Calculated properties

amorphous InGaZnO4, Ga atom (bonded to 4 O; 3.72 Å from the defect) at an O vacancy holding two H (charge +2; as one H on metal and a hydroxyl; the missing O was bonded to 2 In and 1 Ga; nearest metals Ga at 1.8 Å, In at 2.1 Å, In at 3.0 Å, Ga at 3.7 Å and Ga at 3.7 Å) by LAK on r²SCAN geometries (remark: such values missed their lab check; a learned potential made the glass) => gallium-71 quadrupolar coupling C_Q -14.2 MHz
amorphous Ga2O3, Ga atom (bonded to 4 O; to 5 O without the defect; 2.44 Å from the defect) at an O vacancy (charge +2; the missing O was bonded to 4 Ga; nearest metals Ga at 1.9 Å, Ga at 2.1 Å, Ga at 2.4 Å, Ga at 2.6 Å and Ga at 3.1 Å) by r2SCAN (remark: such values missed their lab check; a learned potential made the glass) => gallium-71 quadrupolar coupling C_Q 14.2 MHz, η (EFG) 0.38
amorphous In-Ga oxide (In:Ga = 2:1), Ga atom (bonded to 4 O; 3.10 Å from the defect) at an O vacancy (charge 0; the missing O was bonded to 2 In and 1 Ga; nearest metals In at 1.7 Å, In at 1.7 Å, Ga at 2.6 Å, Ga at 3.1 Å and Ga at 3.3 Å) by LAK on r²SCAN geometries (remark: such values missed their lab check; a learned potential made the glass; it may ionize in a larger cell) => gallium-71 quadrupolar coupling C_Q 18.0 MHz
amorphous In-Ga-Zn oxide (In:Ga:Zn = 2:2:1), Ga atom (bonded to 4 O at 1.82 to 1.86 Å), defect-free, quenched sample 1 by LAK on r²SCAN geometries (remark: such values missed their lab check; a learned potential made the glass) => gallium-71 quadrupolar coupling C_Q -14.2 MHz
amorphous oxide of In and Ga in the atomic ratio 1:5, Ga atom (bonded to 4 O at 1.79 to 1.89 Å), pristine, quenched model 2 by HSE06 on r²SCAN geometries (remark: such values missed their lab check; a learned potential made the glass) => gallium-71 quadrupolar coupling C_Q -22.4 MHz
amorphous In-Ga-Zn oxide (In:Ga:Zn = 1:3:6), Ga atom (bonded to 4 O; 3.20 Å from the defect) at an O vacancy holding one H (charge +1; as H on metal; the missing O was bonded to 1 In, 2 Ga and 1 Zn; nearest metals Ga at 1.8 Å, Zn at 1.9 Å, In at 2.6 Å, Ga at 2.9 Å and Ga at 3.3 Å) by LAK on r²SCAN geometries (remark: such values missed their lab check; a learned potential made the glass; includes a lasting rearrangement of the glass) => gallium-71 quadrupolar coupling C_Q -20.4 MHz
amorphous indium gallium zinc oxide with an atomic ratio of In:Ga:Zn = 5:1:3, Ga atom (bonded to 5 O; 2.99 Å from the defect) at interstitial H (charge +1; as a hydroxyl; nearest metals Zn at 2.6 Å, In at 2.8 Å, Zn at 2.8 Å, In at 2.9 Å and Ga at 3.0 Å) by HSE06 on r²SCAN geometries (remark: such values missed their lab check; a learned potential made the glass; includes a lasting rearrangement of the glass) => gallium-71 quadrupolar coupling C_Q 16.6 MHz
amorphous In-Ga-Zn oxide (In:Ga:Zn = 1:3:2), Ga atom (bonded to 4 O; 3.72 Å from the defect) at an O vacancy holding two H (charge 0; as two H on metals; the missing O was bonded to 2 In, 1 Ga and 1 Zn; nearest metals In at 1.6 Å, Ga at 1.8 Å, Zn at 2.7 Å, In at 3.3 Å and Ga at 3.8 Å) by r2SCAN (remark: such values missed their lab check; a learned potential made the glass; the structure isn't a minimum in HSE06; includes a lasting rearrangement of the glass) => gallium-71 quadrupolar coupling C_Q -18.7 MHz, η (EFG) 0.26
amorphous oxide of Ga and Zn in the atomic ratio 5:1, Ga atom (bonded to 5 O; 3.92 Å from the defect) at an O vacancy holding one H (charge -1; as H on metal; the missing O was bonded to 2 Ga and 1 Zn; nearest metals Ga at 1.2 Å, Ga at 1.8 Å, Zn at 2.5 Å, Ga at 3.3 Å and Ga at 3.3 Å) by LAK on r²SCAN geometries (remark: such values missed their lab check; a learned potential made the glass; metals trap two of the electrons, and in HSE06 such forms are almost never as stable as charge +1; the sign means little, as η is near 1) => gallium-71 quadrupolar coupling C_Q 9.1 MHz
amorphous Ga-Zn oxide (Ga:Zn = 1:1), Ga atom (bonded to 5 O; 2.36 Å from the defect) at interstitial H (charge -1; as a hydroxyl; nearest metals Ga at 2.4 Å, Zn at 2.4 Å, Zn at 2.7 Å, Zn at 3.1 Å and Zn at 3.2 Å) by r2SCAN (remark: such values missed their lab check; a learned potential made the glass; metals trap two of the electrons, and in HSE06 such forms are almost never as stable as charge +1; includes a lasting rearrangement of the glass) => gallium-71 quadrupolar coupling C_Q -15.7 MHz, η (EFG) 0.72
amorphous indium gallium zinc oxide with an atomic ratio of In:Ga:Zn = 1:1:4, Ga atom (bonded to 4 O; 2.31 Å from the defect) at an O vacancy (charge +2; the missing O was bonded to 1 Ga and 3 Zn; nearest metals Zn at 1.8 Å, Zn at 2.3 Å, Zn at 2.3 Å, Ga at 2.3 Å and Ga at 3.2 Å) by HSE06 on r²SCAN geometries (remark: such values missed their lab check; a learned potential made the glass; includes a lasting rearrangement of the glass) => gallium-71 quadrupolar coupling C_Q 27.7 MHz
amorphous oxide of In and Ga in the atomic ratio 1:1, Ga atom (bonded to 5 O at 1.89 to 2.12 Å), pristine, quenched model 2 by LAK on r²SCAN geometries (remark: such values missed their lab check; a learned potential made the glass) => gallium-71 quadrupolar coupling C_Q -14.8 MHz